Formula  System  Method  Remark  Binding energy offset of the hafnium 4f7/2 photoemission peak from the substrate's own peak [eV]
hydroxylated m-HfO2(-111) slab with 2.3 singly coordinated and 2.3 bridge-bonded OH groups per nm² of surface  surface Hf atom (bonded to 6 O, and to S of the adsorbate; 2.0 Å below the adsorbate-free surface's top heavy atom; one of 2 alike) beside the adsorbed product of the step OH* + EtSH → SEt* + H2O, coverage 0.76 per nm²  HSE06 ΔSCF on r2SCAN+rVV10 geometries  its lab check passed, but had no case like this; the product may have lower forms; less sure for a transition metal in a compound  -0.02